Simulation summary

## H4CuO2Cl2 (space group Pmna, no. 53)
r2SCAN+rVV10 results
remark: doubtful
mean electron mass: 2.48 electron masses

## MgC2 (space group P42/mnm)
DFT-r2SCAN results
mean electron mass: 0.43 electron masses

## Mg2ZnGeO4 (space group C2/m, no. 12)
DFT-r2SCAN results
mean electron mass: 0.80 electron masses

## Hg3Be5S7Se (space group P3m1)
DFT-PBEsol results
mean electron mass: 0.18 electron masses

## SnZrO3 (space group P4mm), +1% uniaxial strain along [110], other dimensions held
rSCAN results
mean electron mass: 0.35 electron masses

## HgInTeI (space group P3m1), +1.6% biaxial strain in the (0001) plane, other dimensions held
MGGAC results
mean electron mass: 0.20 electron masses

## C8H6BrN (space group P-1)
HSE06+D3 results
mean electron mass: 3.41 electron masses

## Ga7P6Sb (space group Cm, no. 8)
DFT-r2SCAN results
mean electron mass: 0.29 electron masses